amorphous multicomponent oxide with In, Ga and Zn cations in a mole ratio of 1:4:1, O atom (bonded to 1 In, 1 Ga and 1 Zn; 3.42 Å from the defect) at an O vacancy (charge +2; the missing O was bonded to 1 In, 1 Ga and 1 Zn; nearest metals Ga at 2.0 Å, Zn at 2.3 Å, In at 2.8 Å, Ga at 3.1 Å and Zn at 3.1 Å)
functional: r2SCAN
remark: not checked against measurements; a learned potential made the glass; includes a lasting rearrangement of the glass; without the cell's charged background, about 0.2 eV higher per unit of positive charge; with the core hole its sign may differ
initial-state oxygen 1s core-electron binding energy minus its mean value in the film without defects: 0.32 eV
initial-state contribution to the O 1s binding energy shift, referenced to the same atom with no defect present: 0.34 eV

amorphous multicomponent oxide with In, Ga and Zn cations in a mole ratio of 1:3:6, Zn atom (bonded to 4 O; 2.54 Å from the defect) at interstitial H (charge -1; as H on metal; nearest metals In at 1.8 Å, Zn at 1.9 Å, Zn at 2.5 Å, Zn at 3.0 Å and Zn at 3.0 Å)
functional: r2SCAN
remark: not checked against measurements; a learned potential made the glass; usually not the lowest form at this charge; without the cell's charged background, about 0.2 eV higher per unit of positive charge; with the core hole its sign may differ
initial-state zinc 1s core-electron binding energy minus its mean value in the film without defects: 0.22 eV
initial-state contribution to the Zn 1s binding energy shift, referenced to the same atom with no defect present: -0.01 eV

OH-saturated 4H-SiC(0001), each outermost Si carrying one OH, ordered monolayer of the silanetriol C12H25F3O3Si (O-H* + R-Si(OH)3 → O-Si(OH)2R* + H2O, R = 12,12,12-trifluorododecyl), 4.88 molecules/nm², 2 per cell
functional: rev-vdW-DF2
remark: not checked against measurements; on the hexagonally stacked one of this polytype's two terraces; the silanes aren't cross-linked
monolayer formation energy per molecule from the uncoated substrate and the vapor (negative values favorable): -0.66 eV
monolayer formation energy per unit area from the uncoated surface and the gas (negative if favourable): -3.2 eV/nm²

a free-standing (100) film of 6 cation layers cut from polar orthorhombic (Pca21) ZrO2, polar axis c, 1×2 cell, bare, doped with 1 Nb for Zr and 1 N for O per 51 Å² cell, dopants in the middle layers
functional: r²SCAN+rVV10
remark: not checked against measurements; the doped film is only metastable; the k-mesh can miss a band edge
ionization energy of the surface with the higher vacuum level: 7.58 eV
ionization energy (IE) on the side with the lower vacuum energy: 7.51 eV
electron affinity of the surface with the higher vacuum level: 4.12 eV
electron affinity χ at the face with the lower vacuum level: 4.05 eV
computed electronic band gap (counting any surface states): 3.5 eV

RuO2 adsorbed on the Al/Ru-terminated RuAl(110) surface
functional: detailed balance with unit sticking on rev-vdW-DF2
remark: this method missed its lab check on binding energies
log10 of the desorption rate constant in s⁻¹ at 200 °C: -37.3
log10 of the desorption rate constant in s⁻¹ at 300 °C: -27.7
log10 of the desorption rate constant in s⁻¹ at 400 °C: -21.0

Ru2Al3 (space group No. 139), vacancy-mediated Rh diffusion, Ru-site substitutional–vacancy pair, vacancy also on the Ru site
functional: RPBE on r²SCAN geometries
remark: the same calculation in r2SCAN missed its lab check; an upper bound
activation energy for diffusion with a frozen-in vacancy concentration: 2.93 eV

HCHO adsorbed on the (111) face of iridium already covered with 1.9 cyclopentadienyl ligands per square nanometer, in-plane cell area 1.61 nm²
functional: rev-vdW-DF2
remark: this method missed its lab check on clean surfaces; the layer has a lower arrangement that the search missed
surface binding energy of the adsorbate, Eb (negative if bound): -1.03 eV

free-standing α-PbO2-type (Pbcn) TiO2(100) slab with 6 cation layers, HF adsorbed on both surfaces at 1 per 27 Å² each, indexed to lattice parameters 4.5, 5.5 and 4.9 Å
functional: one-shot HSE06 on r²SCAN+rVV10 orbitals and geometries
remark: not checked against measurements; sensitive to the arrangement of H; one-shot gaps come out too wide in this compound; the k-mesh can miss a band edge
Eea relative to the bulk conduction-band edge (mean of both sides): 4.38 eV

bare, unpassivated (001) surface of the monoclinic polymorph of HfO2, F atom (bonded to 2 Hf of the surface; F-surface Hf 2.08 to 2.16 Å) of reacted hexafluorobutadiene (split into C4F4 (on Hf and O) and 2 × F (on Hf)), adsorption density 0.95 nm⁻²
functional: r²SCAN ΔSCF on r²SCAN+rVV10 geometries
remark: not checked against measurements; the surface is metastable, as it has a lower form; other products may be lower
ΔEB(F 1s) relative to gas-phase C4F6, F bonded to C at 1.31 Å: -4.54 eV
initial-state part of the F 1s shift (relative to F bonded to C in gaseous C4F6, F-C 1.31 Å): -2.63 eV
final-state (screening) part of the F 1s shift (relative to F bonded to C in gaseous C4F6, F-C 1.31 Å): -1.91 eV

amorphous Ga-Zn oxide (Ga:Zn = 5:1), O atom (bonded to 3 Ga; 2.36 Å from the defect) at an O vacancy (charge +2; the missing O was bonded to 3 Ga and 1 Zn; nearest metals Zn at 2.3 Å, Ga at 2.4 Å, Ga at 2.5 Å, Ga at 2.6 Å and Ga at 3.2 Å)
functional: r2SCAN
remark: not checked against measurements; a learned potential made the glass; includes a lasting rearrangement of the glass; without the cell's charged background, about 0.2 eV higher per unit of positive charge; with the core hole its sign may differ
initial-state oxygen 1s core-electron binding energy minus its mean value in the film without defects: 0.91 eV
initial-state contribution to the O 1s binding energy shift, referenced to the same atom with no defect present: 0.19 eV

missing O atom near the interface of amorphous HfO2 with amorphous SiO2, atomistic model 2, 5.4 Å into the amorphous HfO2 from interface 1, total charge 0, reaction: among the atoms of the O vacancy + H2, a step that breaks Hf-H, Hf-H, Hf-H and Hf-O and forms Hf-H, Hf-H, Hf-O, Hf-H and Hf-O
functional: RPBE
remark: one path at one site in one model; not checked against measurements
IS energy referenced to the separated reactants, neutral site and gas-phase H2: -0.95 eV
energy of the final state with respect to the neutral site plus free H2: -0.93 eV

amorphous Ga-Zn oxide (Ga:Zn = 1:2), Zn atom (bonded to 4 O; 3.53 Å from the defect) at an O vacancy (charge 0; the missing O was bonded to 2 Ga and 2 Zn; nearest metals Ga at 1.5 Å, Zn at 1.5 Å, Ga at 1.9 Å, Zn at 2.9 Å and Ga at 3.5 Å)
functional: r2SCAN
remark: not checked against measurements; a learned potential made the glass; with the core hole its sign may differ
initial-state zinc 1s core-electron binding energy minus its mean value in the film without defects: 0.01 eV
initial-state contribution to the Zn 1s binding energy shift, referenced to the same atom with no defect present: -0.06 eV

single Ge atom adsorbed on monolayer MoTe2
functional: r²SCAN+rVV10
remark: functionals disagree on its spin
nearest-neighbor Te distance at the lowest-energy site: 2.62 Å
Δz from the clean surface's topmost atom, at the most stable binding site: 2.53 Å
Bader charge at the lowest-energy site: 0.06 e
unsigned Hirshfeld spin moment of the adatom in its ground-state adsorption site: 1.36 μB

a-Ta2O5 surface, OH coverage 4.7 nm⁻², etch step *Ta + *OH + HCl(g) → *Ta-Cl + H2O(g) (HCl turning OH into H2O), surface area of 1.27 nm² per cell
functional: rev-vdW-DF2//r²SCAN+rVV10
remark: not checked against measurements; a better way to the gas may need less; one patch of a glass that a learned potential made; the surface is metastable, as it has a lower form
energy to desorb the gaseous product: 1.19 eV

a free-standing (110) film of 4 cation layers cut from rutile (P42/mnm) GeO2, 2×1 cell, with 1 × (3 O replaced by 2 N) on each face per 36 Å² cell
functional: r²SCAN+rVV10
remark: not checked against measurements
surface formation energy (mean of both faces, relative to the crystal and free NH3 and H2O at 0 K): 3.0 J/m2
energy referenced to the bulk rutile-type (P42/mnm) phase and free NH3 and H2O molecules at 0 K: 825.5 meV per cation
substitution energy relative to the bare film per 3 O replaced with 2 N, with NH3 as reactant and H2O as product (negative if favourable): 3.424 eV
absolute electrostatic potential energy difference between the vacuum regions on either side of the slab: 0.01 eV
change in ionization potential relative to the bare film (from the bulk VBM, averaged over both surfaces): -0.37 eV

Mo5 cluster adsorbed on clean GaN(10-10), lowest-energy geometry found, no chemical reaction with the support
functional: rev-vdW-DF2
remark: the same calculation in r2SCAN+rVV10 missed its lab check; the intact adatom is only metastable; rests on an intact structure that is metastable against reacting with the surface
single-atom removal energy, referenced to an isolated adatom on the surface: 2.18 eV

clean (11-20) surface of InN, reaction GeH4(g) → GeH3* + H* (dissociative adsorption; GeH3 goes to the N atom and H to the In atom) at two bonded surface atoms (bare In and bare N), A = 1.40 nm² per surface cell
functional: transition-state theory on ωB97M-V//r²SCAN+rVV10
remark: r2SCAN+rVV10 missed its lab check on barriers
log₁₀ of the rate of crossing the barrier from the gas, per free site, in s⁻¹, at p = 1 Torr and T = 400 °C: 1.2
log₁₀ of the rate of crossing the barrier from the gas, per free site, in s⁻¹, at p = 1 Torr and T = 550 °C: 1.5
log₁₀ of the rate of crossing the barrier from the gas, per free site, in s⁻¹, at p = 1 Torr and T = 700 °C: 1.7
log10 of the rate coefficient in s⁻¹ for crossing the barrier out of the adsorbed state at 400 °C: 7.1
log10 of the rate coefficient in s⁻¹ for crossing the barrier out of the adsorbed state at 550 °C: 8.0
log10 of the rate coefficient in s⁻¹ for crossing the barrier out of the adsorbed state at 700 °C: 8.6

second transition state in the aqueous cleavage of the Si-N bond of Si(OH)F2-NHSiH3 (a silicon nitride cluster model) by HF with H3PO4, 3 further explicit waters, etchant at 1 mol/L, its parts already together, associative path; at this point: H transfer
functional: ωB97M-V/SMD//B3LYP-D4
Wiberg bond index of the Si–N bond to the leaving group: 0.64
IAO partial charge of the central Si: 1.98 e
IAO partial charge of the leaving nitrogen atom: -1.09 e

amorphous InGaZnO4 with 6.9 OH per nm², O atom (in C8H20N2OTa; bonded to H and Ta, and to Ga of the surface) of the adsorbed product of the step O-Ta(NtBu)(NEt2)2* + H2O → O-Ta(NtBu)(NEt2)(OH)* + HNEt2 (earlier: Ta(NtBu)(NEt2)3 binds at O-H and loses NEt2 as HNEt2), coverage 0.86 per nm²
functional: HSE06 ΔSCF on r²SCAN+rVV10 geometries
remark: its lab check passed, but had no case like this; one small patch, and a learned potential made the glass; the surface is metastable, as it has a lower form; the product may have lower forms
O 1s binding energy (referenced to the vacuum level of the adsorbate-free surface, calibrated to one measured line): 536.88 eV
ΔEB(O 1s) relative to the substrate line: 2.34 eV

intermediate in the aqueous cleavage of the Si-N bond of Si(SiH3)3-NHSiH3 (a cluster model of silicon-rich nitride) by OH⁻, 3 further explicit waters, etchant at 1 mol/L, associative path; at this point: adduct
functional: ωB97M-V/SMD//B3LYP-D4
Wiberg bond index of the Si–N bond to the leaving group: 0.73
IAO partial charge of the central Si: 0.73 e
IAO partial charge of the leaving nitrogen atom: -1.13 e
Si-O WBO (newly formed bond): 0.43

(111)-oriented germanium in which every top surface atom carries one H atom, etch step (*Ge)GeH2Cl + HF(g) + H2O(g) → *GeH + GeH2ClF(g) + H2O(g) (HF breaking the last Ge-Ge back bond, with H2O as the proton's relay), simulation cell of 1.25 nm²
functional: transition-state theory on rev-vdW-DF2//r²SCAN+rVV10
remark: r2SCAN+rVV10 missed its lab check on barriers; a barrierless path may exist
common logarithm of the rate coefficient in s⁻¹ for crossing the barrier from the adsorbed state at 25 °C: -13.3
common logarithm of the rate coefficient in s⁻¹ for crossing the barrier from the adsorbed state at 250 °C: -3.1
common logarithm of the rate coefficient in s⁻¹ for crossing the barrier from the adsorbed state at 600 °C: 2.3

reaction Co(Me-amd)2(g) + 2 Al(CH3)3(g) → Co(s) + 2 Al(Me-amd)(CH3)2(g) + C2H6(g), Me-amd: N,N'-dimethylacetamidinate
functional: r²SCAN+rVV10//rev-vdW-DF2
remark: this method missed its lab check, putting depositions too far uphill
ΔE_elec of reaction: -4.88 eV
Gibbs free energy change at 200 °C for gaseous reactants and products each at 1 bar: -4.35 eV
Gibbs free energy change at 300 °C for gaseous reactants and products each at 1 bar: -4.26 eV
Gibbs free energy change at 400 °C for gaseous reactants and products each at 1 bar: -4.18 eV

Nb2O5 in non-crystalline form, one Kr atom
functional: transition-state theory on r²SCAN+rVV10
remark: not checked against measurements; a learned potential made the glass; uncertain by an order of magnitude or more; a real film may be far more permeable; in some cells one of the path's saddles is unconfirmed, so the barrier may be too low, or the gas only turns or shifts at the saddle
log10 permeability in mol/(m s Pa) at 25 °C (dilute-gas limit, median of 5 cells): -61.3
log10 permeability in mol/(m s Pa) at 200 °C (dilute-gas limit, median of 5 cells): -44.0
log10 permeability in mol/(m s Pa) at 400 °C (dilute-gas limit, median of 5 cells): -35.2

InGaZnO4 (space group R3m) doped with 1.4×10²¹ cm⁻³ Pb on 11.1% of the In sites, host crystal with unmixed Ga and Zn layers at its undoped r2SCAN lattice constants, regularly spaced neutral dopants, without spin-orbit effects
functional: r2SCAN
remark: not checked against measurements; its carriers are neither clearly free nor bound; the conduction band edge is ill-defined
doping-induced shift of the lowest majority-spin CBM sublevel: -0.754 eV
lowest majority-spin CBM sublevel spectral weight: 59 %
shift of the second-lowest majority-spin component of the split CBM relative to the undoped CBM: 0.770 eV
majority-spin spectral weight of the second-lowest level of the split bottom of the conduction band: 40 %